compound & symmetry & functional & remark & calculated energy gap [eV] \\
\hline
LaTh2SbTe2 & P-3m1 & HSE06 & - & 0.00 \\
rhombohedral Sm$_6$ReO$_{12}$ & R-3 & HSE06 & 4f levels left out & 1.65 \\